Al substituting for Co at the coincidence interface of B20 CoSi(001) with N-terminated TiN(111), substituting on the most compressed Co site, one solute atom per 1.15 nm², matched at 6:15 surface cells, rotated by 0°, TiN strained by 1.5% and -2.4%
functional: r²SCAN
remark: not checked against measurements; an idealized interface, with no sites tried inside the TiN; r2SCAN probably overstates its magnetism; may not be fully relaxed; the host has moments that may be an artifact; the interface was relaxed in a higher electronic state; the solute relaxes over 1 Å off that site
segregation energy from a substitutional site in bulk CoSi (negative if bound): -2.12 eV